Within r²SCAN, a Si–S defect pair (Si_As–S_As) in GaAs (charge 0, atom: Ga with 1 Si at 2.37 Å, 2 As at 2.46 Å and 1 S at 2.54 Å, 2.4 Å from the defect) is found to have a Bader charge of Ga (ground state) of 0.54 e and a change in the Bader charge of Ga (from the perfect crystal) of -0.13 e.
Within r²SCAN+rVV10, the reaction Si-C + HCl → Si-Cl + H-C of one molecule with one Si-C bond in amorphous SiOCN network in which 11% of the atoms are hydrogen (simulation cell Si40O40N18C10H14) (at a representative 2.02 Å Si–C bond, with the attacked Si coordinated by 2 O and 2 C, and the leaving C by 4 Si at 100°, 110° and 122° to that bond) (remark: the glass is a bond-switching model; other bonds change too) is found to have a zero-point correction to the reaction energy (from the free gas and the empty glass) of 0.16 eV.